HSE06 predicts that neutral interstitial Ga in YRh2GaSi (P4/nmm) (30-atom cell) has a mean density of states in a window of roughly ±0.4 eV centred on E_F of 0.294 states/eV per atom.

HSE06 gives a (110)-oriented surface of TiPt (P4/mmm) (13.8 Å film) a work function Φ of 4.32 eV.

HSE06 gives a neutral vacancy on the Pd sublattice in LaRhPdSi2 (I-4m2) (25-atom cell, from the pure elements) (remark: doubtful: it includes the strain energy of another functional's geometry) a ΔE_f of 2.35 eV.

r²SCAN+rVV10 predicts that Sb incorporated on the Mg sublattice in rocksaline MgMoN2 (1 in 8) (remark: doubtful: it includes the strain energy of another functional's geometry) has a substitutional energy of 7.78 eV.

PBEsol+D3(BJ) gives a (110)-oriented surface of InGaAlP3 (Cmc21) (3.9 Å film) (remark: doubtful: it includes the strain energy of another functional's geometry) a γ_surf of 0.92 J m-2.

TM predicts that CuNCO (P21/m) has a calculated bandgap of 1.72 eV.

r²SCAN+rVV10 gives CoPd2PtSe6 (R-3) an E_f of -0.26 eV atom⁻¹.

TM gives a (001)-oriented surface of Ir8Al (I4/mmm) (7.7 Å film) a work function Φ of 5.39 eV.